crystal; space group; case; theory; remark; result
Pt2In3Ga; P-4m2; +2% uniaxial strain along [100]; r²SCAN+rVV10; -; density of states within about 0.2 eV of the Fermi level 0.386 states/eV per atom
BiTaSe4; Cmmm; -; revPBE; doubtful: it includes the strain energy of another functional's geometry; energy of formation -0.28 eV per atom
InAlSeTe; P3m1; biaxial ε∥ = +0.8%, (0001) plane; DFT-LDA; -; "hole mass (harmonic mean over directions) 0.269 m_e; energy relative to the unstrained cell 0.987 meV/atom; mean in-plane stress, positive in tension 0.672 GPa"
LuTaO4; P2/c; -0.75% uniaxial strain along [100]; MACE-MPA-0 (machine-learned potential); -; "energy relative to the unstrained cell 0.361 meV/atom; uniaxial stress, positive in tension -1.216 GPa"
ordered PbS0.5Se0.5; R-3m; under 2 GPa pressure; DFT (PBEsol); without LO-TO splitting; top optical phonon 197 cm⁻¹
lanthanum tantalum niobium oxide La2TaNbO8; C2; -; AM05; -; calculated band gap 3.75 eV
ReAl6; Cmcm; -; PET-OMAD-S (machine-learned potential); -; volume 16.0 Å³ per atom
aluminum indium gallium arsenide Al2InGa3As6; P31m; -; PBE+D3(BJ); -; calculated smallest direct gap 0.481 eV
titanium niobium tantalum carbide TiNb2TaC4; P2/m; -; MACE-MPA-0 (machine-learned potential); -; "shear modulus (Hill average) 200.3 GPa; Young's modulus (Hill average) 498.4 GPa; Poisson's ratio (Hill average) 0.244; longitudinal speed of sound in a polycrystal 8.250 km/s; transverse speed of sound in a polycrystal 4.800 km/s; elastic Debye temperature 711.9 K"
RuRhAl2; Fm-3m; -; DFT (r2SCAN); -; "density 8.126 g/cm³; mean distance to the nearest neighbour 2.577 Å; lattice constant a 5.952 Å; shortest distance from Rh to another atom 2.577 Å"
scandium yttrium nitride ScYN2; C2/m; -; r²SCAN+rVV10; doubtful; mean electron mass 0.23 electron masses
iridium platinum nickel silicide IrPt2NiSi4; Pm; biaxial ε∥ = +1%, (010) plane; LAK; -; density of states within about 0.2 eV of the Fermi level 0.226 states/eV per atom
4H-SiC; P63mc; at 5 GPa; Tersoff (force field); -; lowest optical phonon at the zone centre (negative if imaginary) 216.3 cm⁻¹
Pb4MnS2Te3; C2/m; biaxial ε∥ = +3%, (001) plane; DFT (PBE); -; net moment 0.50 μB per atom
barium monoferrite (BaFe2S4); -; biaxial ε∥ = +1.6%, (001) plane; DFT (r2SCAN); -; net moment 0.00 μB per atom
Tl2Cr3VO8; R-3m; -; DFT (r2SCAN); -; net moment 0.86 μB per atom